Simulation summary

According to r²SCAN on r²SCAN+rVV10 geometries, a C atom (in C9H24NO3Si, which has no bond to the surface; bonded to 2 H, O and C; 4.1 Å above the adsorbate-free surface's top heavy atom; one of 2 alike) of reacted (3-aminopropyl)triethoxysilane (turned into C9H24NO3Si (with H from the slab, with no bond to the surface)) on Ru(0001), with a full layer of H in fcc hollows (coverage 0.63 per nm²) (remark: other products may be lower) has a C Bader charge (ground state) of 0.50 e.